DFT results

Crystal	Space group	Case	Theory	Remark	Result
sodium uranium oxide (Na4UO5)	I4/m	-	DFT (PBEsol)	without LO-TO splitting	top zone-centre optical mode 668 1/cm
C7H11NO4	P21	under 2 GPa pressure	r2SCAN+rVV10	-	harmonic average of the effective mass of holes over crystal directions 2.586 m_0